compound	space group	theory	result
GeSiB5	Cm	r2SCAN+rVV10	modulus of elasticity in shear 142 GPa; modulus of elasticity 331 GPa
LaPtAl3	No. 107	r²SCAN	cell volume per atom 20.4 Å³ per atom
NaHf4Al4C7	No. 164	r²SCAN	mass density 7.80 g/cc; cohesive energy 6.50 eV per atom; electronic density of states at the Fermi level N(E_F) 0.052 per eV per atom
La4Bi2Mn2O4Te	I4/mmm	HSE	ΔH_f -2.35 eV per atom
In2WN4	No. 122	HSE	calculated smallest valence-to-conduction band separation at the same k-point 2.99 eV
ordered Hg0.5Cd1.5InAsS2	No. 31	HSE	calculated smallest valence-to-conduction band separation at the same k-point 0.55 eV; calculated fundamental gap including spin–orbit effects 0.52 eV; mass density 5.45 g/cc; decomposition energy (negative if stable) 16 meV per atom
CsBaP	F-43m	r²SCAN	K_0 22 GPa
NiPtS2	No. 84	r²SCAN	mass density 8.27 g/cc; decomposition energy (negative if stable) 88 meV per atom; electronic density of states at the Fermi level N(E_F) 0.09 per eV per atom